{"formula": "Pb7S2SeTe4", "sg": "R3m", "xc": "r2SCAN meta-GGA", "calculated band gap [eV]": 0.80}
{"formula": "CsBi2F7", "sg": "Cmmm", "xc": "DFT (PBEsol)", "volume [Å³/atom]": 19.5}
{"formula": "Ag2CaPbCl6", "sg": "R3", "xc": "revTPSS", "calculated smallest direct gap [eV]": 3.025}
{"formula": "Rb2Mg2SbBi", "sg": "P4mm", "xc": "optPBE-vdW", "formation energy [eV/atom]": -0.59}
{"formula": "Sc2Co3Al", "sg": "R-3m", "xc": "DFT (PBEsol)", "lowest optical phonon at the zone centre (negative if imaginary) [cm⁻¹]": 82.55}
{"formula": "Ti3Co6Ni2Pt", "sg": "C2/m", "xc": "r2SCAN meta-GGA", "remark": "doubtful", "mean distance from Pt to its 12 nearest neighbours [Å]": 2.597, "mean distance from Ni to its 12 nearest neighbours [Å]": 2.563}
{"formula": "Zr4NiRu", "sg": "I422", "xc": "DFT (PBEsol)", "volume [Å³/atom]": 18.6}
{"formula": "Ti2FeIr2PdAl2", "sg": "P-4m2", "xc": "LAK", "density of states within about 0.2 eV of the Fermi level [states/eV per atom]": 0.410, "spin polarisation near the Fermi level [%]": 20.76, "largest spin moment on one atom [μB]": 1.945}